According to transition-state theory on rev-vdW-DF2//r2SCAN+rVV10, the reaction C4H7O2* + H2 → nPrCOOH + H* at a full inhibitor layer of butanoic acid (bound by nPrCOOH + OH* → C4H7O2* + H2O; 0.7 per nm²) on model SiOCH: methylated a-SiO2, 2.8 Si-CH3 nm⁻², 1.4 OH nm⁻² (1.45 nm² cell, gas at 10 Pa) (remark: r2SCAN+rVV10 missed its lab check on layers' densities and losses; one patch of a glass that a learned potential made; the slab may have a lower form) has an Arrhenius activation energy of the reaction from the adsorbed state at 250 °C of 1.49 eV, a log10[k(250 °C)/s⁻¹] for the adsorbed precursor state reacting of -4.9, a log10 of the back-reaction rate constant in s⁻¹ at 250 °C of 4.8, an Ea,des of the gaseous product at 250 °C (Arrhenius) of 0.43 eV, a common logarithm of k_des in s⁻¹ for the volatile product at 250 °C of 12.6 and a log10 of the fraction of impinging molecules that react at 250 °C of -16.8.
At the transition-state theory on r2SCAN+rVV10 level, the reaction MoO2Cl2 → MoO2Cl* + Cl* (with one of the surface's O pulled off it and onto the Mo in the product's settled form) on a-HfO2 with 6.7 F/nm² (1.19 nm² cell, gas at 10 Pa) (remark: this method missed its lab check on sticking probabilities; one patch of a glass that a learned potential made; the slab has a lower form) shows a log10 of the back-reaction rate constant in s⁻¹ at 250 °C of 2.5.
According to transition-state theory on rev-vdW-DF2//r2SCAN+rVV10, the reaction [C6H4FN]H* + Ru(EtCp)2 → [C6H4FN]Ru(EtCp)* + EtCpH (Ru(EtCp)2 = bis(ethylcyclopentadienyl)ruthenium) at a full inhibitor layer of FC6H4NH2 (bound by FC6H4NH2 → C6H5NF* + ½ H2; 2.5 per nm²), less one molecule per cell, on bare Ru(0001) (1.57 nm² cell, gas at 10 Pa) (remark: not checked against measurements; with estimated vibrations) has a log10 of the net rate per site in s⁻¹ at 150 °C, ignoring competing reactions of -20.7, a log10 of the net rate per site in s⁻¹ at 250 °C, ignoring competing reactions of -17.1 and a log10 of the net rate per site in s⁻¹ at 350 °C, ignoring competing reactions of -14.5.
At the transition-state theory on r2SCAN+rVV10 level, the reaction SiH(NMe2)3 → Si(NMe2)3* + H* (SiH(NMe2)3 = tris(dimethylamino)silane) at a full inhibitor layer of butanethiol (bound by BuSH → C4H9S* + ½ H2; 6.1 per nm²) on bare Cu(111) surface (1.48 nm² cell, gas at 10 Pa) (remark: not checked against measurements; a structure isn't fully relaxed; a surface atom is drawn up, over an unknown barrier; from a constrained structure, not a true saddle; its electronic state is in doubt; with estimated vibrations) shows an Arrhenius activation energy of the reaction from the adsorbed state at 250 °C of 4.02 eV, a log10 of the forward prefactor in s⁻¹ at 250 °C, with the adsorbed state as the initial state of 12.1, a log10[k(250 °C)/s⁻¹] for the adsorbed precursor state reacting of -26.6 and a log10 of the fraction of impinging molecules that react at 250 °C of -41.9.